Computed values

Mo1 Se4 Ta1 (space group P6̄m2), neutral Ta vacancy defect, 24 atoms/cell | PBE+D3(BJ) | density of states within about 0.4 eV of the Fermi level: 0.300 states/eV per atom
Ru3Rh (space group Pm-3m) | DFT (PBE) | transverse speed of sound in a polycrystal: 4.046 km/s | elastic Debye temperature: 553.5 K